Formula & Space group & Case & Functional & Result \\
\hline
Ba3Ti2SnO9 & Cmmm & -2% biaxial strain in the (001) plane & DFT (PBE) & longest distance from O to its first shell of neighbours 2.079 Å; strain normal to the (001) plane 1.521 % \\
O4RuTi & Cmmm & +1.5% biaxial strain in the (100) plane & DFT (PBE) & longest distance from O to its first shell of neighbours 2.050 Å; strain normal to the (100) plane -0.496 % \\
CrO4W & Cmmm & +1.5% uniaxial strain along [001] & DFT (PBE) & longest distance from O to its first shell of neighbours 2.019 Å; mean transverse strain -0.439 % \\
Pb2InVO6 & Pmm2 & -1% biaxial strain in the (001) plane & rev-vdW-DF2 & longest distance from O to its first shell of neighbours 2.346 Å; strain normal to the (001) plane 1.417 % \\